DFT results

Q: What does HSE06 hybrid DFT give for Cr_Se defect in a free-standing 2H-WSe2 monolayer (remark: a hybrid suits the metal reservoir poorly; not checked against measurements)?
A: The formation energy when neutral (from bcc Cr and solid Se) is 3.51 eV.

Task: estimate the rev-vdW-DF2 with HSE06 band edges result for Ni on Sc's site in ScAl7N8 [Cm] (an ordered alloy, with the pure elements as reservoirs) (remark: not checked against measurements).
Answer: formation energy with Fermi level in mid gap 4.95 eV and most stable charge with Fermi level in mid gap 0.00 e

Task: estimate the detailed balance with unit sticking on RPBE//rev-vdW-DF2 result for the adsorbed CH2CCH2 species on the N-terminated (10-11) facet of ε-phase TaN (remark: the same calculation in rev-vdW-DF2 missed its lab check on binding energies).
Answer: log10 of the desorption rate constant in s⁻¹ (200 °C) -6.2, log10 of the desorption rate constant in s⁻¹ (300 °C) -2.0 and log10 of the desorption rate constant in s⁻¹ (400 °C) 1.0

Task: estimate the RPBE ΔSCF on r2SCAN+rVV10 geometries result for an F atom (bonded to C; one of 3 alike) of intact adsorbed CF3COOH on Mo(110)-(2×1) with 0.5 ML of O in threefold hollow sites (adsorbed at a surface density of 0.89 × 10¹⁴ per cm²) (remark: not checked against measurements; at best metastable, as a reacted form is lower).
Answer: core-level F 1s binding-energy shift (relative to F bonded to C in gaseous CF3COOH, after adding the adsorbate-free surface's work function) -1.30 eV

Q: What does transition-state theory on optB88-vdW//r2SCAN+rVV10 give for the reaction HfCl4 → HfCl3* + Cl* at a full inhibitor layer of aniline (bound by aniline → C6H6N* + H*; 4.5 per nm²), less one molecule per cell, on bare C54-TiSi2(001) (1.57 nm² cell, gas at 10 Pa) (remark: not checked against measurements; from a constrained structure, not a true saddle; the inhibitors move aside, over an unknown barrier; the product can fall back, so it assumes a further step that takes 1 s; the slab has a lower form; the top may be a constrained point on the way into the layer; with estimated vibrations)?
A: The log10 of the net rate per site in s⁻¹, ignoring competing reactions (150 °C) is -8.5, the log10 of the net rate per site in s⁻¹, ignoring competing reactions (250 °C) is -9.5 and the log10 of the net rate per site in s⁻¹, ignoring competing reactions (350 °C) is -10.2.

Q: What does transition-state theory on rev-vdW-DF2//r2SCAN+rVV10 give for (3-aminopropyl)triethoxysilane adsorbed on amorphous SiO2 with 4.1 OH/nm² (1.45 nm² supercell) (remark: not checked against measurements; one patch of a glass that a learned potential made; the slab has a lower form)?
A: The Arrhenius activation energy of molecular desorption (250 °C) is 1.57 eV, the log10 of the rate constant of molecular desorption in s⁻¹ (150 °C) is 2.9, the log10 of the rate constant of molecular desorption in s⁻¹ (250 °C) is 6.5, the log10 of the rate constant of molecular desorption in s⁻¹ (350 °C) is 8.9 and the log10 of the rate constant of molecular desorption in s⁻¹ (450 °C) is 10.6.

Task: estimate the LC-ωPBE-D3(BJ)/SMD//B3LYP-D4 result for the oxidation of the Si–Ge bond in the SiGe cluster model Si(GeH3)(OH)2-GeH3 by H2SO5 in aqueous solution (+3 explicit H2O, [preassociated etchant] = 1 M, one-step oxidation) (remark: this method missed its lab check; the change with temperature is unreliable; a structure keeps a stray imaginary mode; ωB97M-V's barriers for Ge and SiGe are far above those from measured etch rates).
Answer: log10 of the Eyring rate per bond in s⁻¹ (80 °C, 1 mol/L of preassociated etchant) -5.0 and log10 of the Eyring rate per bond in s⁻¹ (130 °C, 1 mol/L of preassociated etchant) -4.0

Task: estimate the r2SCAN meta-GGA result for a free-standing 0.68 nm thick (110) film of WSi2 [I4/mmm] (3 atomic layers).
Answer: density of states at the Fermi level 0.797 states/(eV atom)

Q: What does transition-state theory on HSE06-D3(BJ)//r2SCAN+rVV10 give for the reaction BCl* → B* + Cl* (decomposition of an adsorbed fragment; the group's Cl moves to a surface Ge atom that is three or more bonds from its site) bridging neighbouring atoms of two dimers in one row (Ge and Ge) on Si(001) 2×1 surface with the first layer replaced by Ge, without co-adsorbates (2.36 nm² surface cell) (remark: r2SCAN+rVV10 missed its lab check on barriers; the surface rearranged as it relaxed)?
A: The log10 of the rate constant of crossing the barrier in s⁻¹ (400 °C) is 2.5, the log10 of the rate constant of crossing the barrier in s⁻¹ (600 °C) is 4.9, the log10 of the rate constant of crossing the barrier in s⁻¹ (800 °C) is 6.5 and the log10 of the rate constant of crossing the barrier in s⁻¹ (1000 °C) is 7.5.

Task: estimate the r2SCAN + one-dimensional multiphonon theory with HSE06 coupling result for the vacancy–Ti complex (V_C–Ti_Si) in 4H-SiC (hexagonal C site plus cubic (k) Si site, M(q = 0) = 0 μ_B, M(q = -1) = 1 μ_B) (remark: the spin is unsure; a lower electronic state was found; from an extrapolated curve; such values missed their lab check badly, and real capture can be far faster).
Answer: direct multiphonon capture cross-section at 300 K (electron capture at charge 0) 1.1e-18 cm²

Task: estimate the transition-state theory with Eckart tunneling on r2SCAN-D4//ωB97X-D3(BJ) result for the gas-phase silylation Cu(Me-amd) + SiH4 → Cu(SiH3) + HMe-amd (HMe-amd: N,N'-dimethylacetamidine, Me-amd: N,N'-dimethylacetamidinate) (remark: not checked against measurements; overstated, as the saddle lies below the reactants; the pair may be trapped as a complex).
Answer: log10 of the rate constant in cm³ molecule⁻¹ s⁻¹ (100 °C, high-pressure limit) -9.4, log10 of the rate constant in cm³ molecule⁻¹ s⁻¹ (200 °C, high-pressure limit) -9.4, log10 of the rate constant in cm³ molecule⁻¹ s⁻¹ (300 °C, high-pressure limit) -9.5 and log10 of the rate constant in cm³ molecule⁻¹ s⁻¹ (400 °C, high-pressure limit) -9.9

Task: estimate the RPBE//rev-vdW-DF2 result for the cyclic adsorbate cyclo[CCCHCHCH] on a Ru(10-11) slab (remark: the same calculation in rev-vdW-DF2 missed its lab check).
Answer: formation energy (against CH4(g) and H2(g)) 6.36 eV